PBE+D3(BJ) predicts that AlGaSe2Te (space group R3m, no. 160) has a cell volume per atom of 22.8 Å³ per atom.
PBEsol predicts that anti-Ruddlesden–Popper Ca4As2O (space group I4/mmm, no. 139) has an average electron effective mass of 0.25 m₀.